Calculated properties

Formula & Space group & Case & Functional & Remark & Result \\
\hline
iridium replacing one host atom in the outermost plane of the tungsten (110) surface & - & - & r²SCAN+rVV10 on rescaled rev-vdW-DF2 geometries & the same calculation in rev-vdW-DF2 missed its lab check on pure metals & ΔE$_{sub}$ (Ir from Ir(s), W to W(s)) -0.59 eV; solute segregation energy (zero at the corresponding site 4.4 Å deep, negative where this site is more stable) -1.36 eV \\
gas-phase reaction InBr3(OH2) → InBr3 + H2O & - & - & PBE0-D3(BJ) & this method missed its lab check & ΔH$_{diss}$(298 K) of the bond 68.2 kJ mol⁻¹; reaction entropy at 298 K and 1 bar 122 J/(mol K) \\
HMe-amd adsorbed on Co(0001) & - & HMe-amd: N,N'-dimethylacetamidine & rev-vdW-DF2 & this method missed its lab check & ΔE$_{ads}$ (negative for stable adsorption) -1.53 eV; ΔE$_{f}$ (vs. CH$_{4}$(g), NH$_{3}$(g), H$_{2}$(g)) 3.01 eV \\
two-atom system of uncharged He and N in free space & - & lowest electronic state found, classical scattering by the repulsive part of the potential, He striking N at rest, by laboratory energy & scalar-relativistic r²SCAN & not checked against measurements & S$_{n}$ at 129 eV 25.4 eV Å²; S$_{n}$ at 386 eV 33.9 eV Å²; S$_{n}$ at 1286 eV 33.7 eV Å²; S$_{n}$ at 3857 eV 24.6 eV Å² \\
(11$\bar{2}$0)-cut slab of B4 (wurtzite, P63mc) GaN with 16 cationic layers and vacuum on both sides & - & bare & r²SCAN+rVV10 & not checked against measurements & polar displacement at the film center normalized to the bulk value (along the bulk polar direction) 100 %; magnitude of the in-plane relative cation–anion displacement in the middle of the slab 0.640 angstrom; magnitude of the cation off-centring relative to the anions, perpendicular to the surface, at the centre of the film 0.000 angstrom \\
ZnInGaO$_{4}$ & R3m & point defect $\mathrm{Pt_{In}}$, ordered model, charge +1 & DFT-r2SCAN & - & on-site IFC of Pt (softest axis) 35.1 eV/Å²; Pt self-force constant in the principal direction of intermediate stiffness 43.2 eV/Å²; maximum principal value of the onsite force-constant tensor Φ$_{ii}$ of the platinum atom 43.2 eV/Å² \\
W(001)/orthorhombic Hf$_{0.5}$Zr$_{0.5}$O$_{2}$/W(001) stack & - & W atom (bonded to 9 W at 2.58 to 3.44 Å and 1 Zr at 3.10 Å; in the electrode's outer plane that the polarization points away from) in a stack & LAK ΔSCF on r²SCAN geometries & atoms' shifts narrowly missed their lab check; one small model of the interface & W 4f7/2 core-level binding energy referenced to E$_{F}$ and calibrated against one experimental peak 30.73 eV; W 4f binding energy shift relative to the average peak position in the electrode interior -0.28 eV \\
c-Si & - & $\mathrm{Ga_{Si}}$-$\mathrm{B_{Si}}$ associate, charge -1, spin 1/2, about C3v symmetry, nucleus: Si with 1 B at 2.05 Å and 3 Si at 2.39 to 2.40 Å, 2.05 Å from the atom with the most spin, mean of 3 alike & r²SCAN on HSE06 geometries & probably depends on the cell's size; rough, as it's sensitive to the k-mesh; the isotropic part lacks core polarization & isotropic ²⁹Si hyperfine parameter A$_{iso}$ 5.94 MHz; anisotropic HF interaction constant b for ²⁹Si (defined by A∥ = a + 2b) -1.33 MHz \\